- InGa2B2Bi5 [#160], (0001)-plane biaxial strain: +3.6%, cell clamped out of plane: r2SCAN meta-GGA average nearest-neighbor distance ⟨d_NN⟩ 2.601 angstrom, shortest In–X distance (X in the first shell) 2.889 angstrom, longest In bond length in the first coordination shell 2.957 angstrom
- tetragonal YOF [#129]: DFT (PBEsol) lowest zone-centre optic mode frequency (negative when imaginary) 131.1 1/cm